Q: What does r2SCAN+rVV10 give for NH3 adsorbed on a full inhibitor layer of acetic acid (bound by AcOH → C2H3O2* + ½ H2; 6.7 per nm²) on clean (111) facet of Cu (1.48 nm² cell) (remark: includes a rearrangement of the surface)?
A: The closest approach of the molecule's N to any surface Cu atom is 2.02 angstrom, the closest approach of the molecule's H to any surface O atom is 1.94 angstrom and the net molecular charge in the adsorbed state (Bader partitioning) is 0.16 e.